First-principles data

Crystal  Space group  System  Method  Remark  Surface energy per unit area [J/m²]
(221)-oriented cubic Be3Mn surface  Pm-3m, No. 221  -  DFT-PBEsol  -  3.01
(010)-oriented orthorhombic CaPb5 surface  Cmmm, No. 65  -  DFT-r2SCAN  -  0.30
(001)-oriented tetragonal HfN2Sc surface  P4/nmm, No. 129  -  DFT-r2SCAN  -  1.50
(010)-oriented orthorhombic HgLi2Te2 surface  Fdd2, No. 43  -  r²SCAN+rVV10  -  0.25
B20 MnSi  P213  (110) surface  DFT-r2SCAN  -  1.83
(001)-oriented tetragonal AlMnSi surface  P4/nmm, No. 129  -  DFT-r2SCAN  -  1.67
(102)-oriented orthorhombic Ba6Bi3F8Sr surface  Pbam, No. 55  -  r²SCAN+rVV10  perhaps lowered by a distortion  0.63
(0001)-oriented trigonal C3In2Te3 surface  P-3m1, No. 164  -  r²SCAN+rVV10  -  0.13
(10-4)-oriented monoclinic STe2Zn3 surface  P21, No. 4  -  DFT-r2SCAN  -  0.30
(11-22)-oriented hexagonal AsBeK surface  P63/mmc, No. 194  -  r²SCAN+rVV10  -  0.69
(10-14)-oriented rhombohedral Mo4Nb3 surface  R-3m, No. 166  -  DFT-r2SCAN  -  3.00
(0001)-oriented ilmenite-type zinc metatitanate surface  R-3, No. 148  -  DFT-r2SCAN  -  0.73
NbGe2  Fddd  (311) surface  DFT-r2SCAN  -  1.27
(021)-oriented monoclinic B2H3NO3 surface  P21, No. 4  -  r²SCAN+rVV10  -  0.18
(311)-oriented cubic BiNaTe2 surface  Fd-3m, No. 227  -  DFT-r2SCAN  -  0.34
(101)-oriented tetragonal AlBe2CuSe4 surface  I-4, No. 82  -  DFT-r2SCAN  -  0.79
Hf2Si3  Pmmn  (113) surface  r²SCAN+rVV10  -  1.95
(104)-oriented orthorhombic AlHfNbZr surface  Amm2, No. 38  -  DFT-r2SCAN  -  2.06
(100)-oriented orthorhombic F5LiMnNa2 surface  Ima2, No. 46  -  r²SCAN+U  -  0.43
Sc6Ti2O13  Amm2  (011) surface  DFT (LDA)  -  0.96
(101)-oriented kesterite Ag2SnTe4Zn surface  -  -  DFT-r2SCAN  -  0.28
(111)-oriented pyrochlore Lu2Mn2O7 surface  -  -  r²SCAN+U  may be polar  1.58
rhombohedral chromium diboride (CrB2)  R-3m, No. 166  (10-14)-oriented surface  DFT-r2SCAN  -  2.49
(010)-oriented orthorhombic Ga2Ge7Ni2V2 surface  Imm2, No. 44  spin polarization neglected  DFT-r2SCAN  may be polar  1.00
(100)-oriented cubic Al2NZr6 surface  Fm-3m, No. 225  -  DFT-r2SCAN  -  1.61
(010)-oriented orthorhombic Be2O3Zn surface  Cmc21, No. 36  -  DFT-r2SCAN  -  1.33
(110)-oriented tetragonal BeMoSi2Tc4 surface  I4/mcm, No. 140  -  DFT-r2SCAN  -  2.48
InAlF6  R-3  (01-12) surface  DFT-r2SCAN  -  0.89
In3Sn3Sb2  P-4m2  (110) surface  DFT-r2SCAN  -  0.50
(210)-oriented rutile niobium dioxide surface  P42/mnm, No. 136  -  r²SCAN+rVV10  -  1.50
(101)-oriented tetragonal BeCu2Se4Si surface  I-42m, No. 121  -  DFT-r2SCAN  -  0.43
(310)-oriented cubic MgO4Sc2 surface  Fd-3m, No. 227  -  DFT-r2SCAN  -  1.60